{"formula": "tetragonal CsTiF4 (cesium titanium fluoride)", "sg": "P4/mmm", "xc": "r²SCAN+rVV10", "G [GPa]": 25, "Young's modulus E [GPa]": 65}